Computed values

## Mo2SSe3 (P-1, No. 2), neutral selenium vacancy (V_Se) (site 3 of 3), 24-atom supercell, referenced to the pure elements
MACE-MPA-0 (machine-learned potential) results
remark: doubtful: it includes the strain energy of another functional's geometry
formation energy E_f: 2.29 eV

## BRbSe3(010) surface (P21/c, No. 14), 6.1 Å thick
HSE06@PBE results
theoretical direct band gap: 2.912 eV

## MgO6Sn5 (Pmm2, No. 25)
rVV10 results
compression modulus: 35 GPa

## α-cristobalite SiO2 (P43212)
BLYP results
theoretical widest DOS gap near the Fermi level EF: 5.426 eV
theoretical highest occupied to lowest unoccupied eigenvalue gap: 5.426 eV
expt.: SiO2 (quartz, P3121): band gap 9.0 eV (approximate)

## BiMnSbTe4, sheet
GGA-PBEsol results
cell parameter a: 4.216 angstrom
thickness d from the bottommost to the topmost atom: 10.64 angstrom

## Ca3NSb (Pm-3m)
optB88-vdW results
maximum phonon frequency at Γ (simulation cell): 444.5 cm⁻¹

## rock salt CTa
GGA-PBEsol results
cell parameter a: 4.443 angstrom
D_calc: 14.61 g/cc
mean nearest-neighbour distance: 2.222 angstrom
closest atom–atom distance: 2.222 angstrom
expt.: a = 4.45 Å, density 14.5 g/cm³ (fcc)

## W2MoS5Se (Cm)
PBE+D3(BJ) results
theoretical E_gap: 0.85 eV

## HfSSe (P3m1, No. 156), sheet, N = 2 layers
PBE+D3(BJ) results
electron effective mass: 0.38 mₑ

## LuInAl2O6 (R3)
MACE-MPA-0 (machine-learned potential) results
atomic volume: 10.5 Å3/atom

## RhCu (P-6m2)
GGA-PBE results
cell parameter a: 2.666 angstrom
c: 4.316 angstrom
D_calc: 10.40 g/cc
mean nearest-neighbour distance: 2.651 angstrom
mean separation ⟨d⟩ between copper and its 12 closest neighbors: 2.658 angstrom

## S4SnTi(110) surface (Imma, No. 74), 7.6 Å thick
DFT-LDA results
EA: 5.80 eV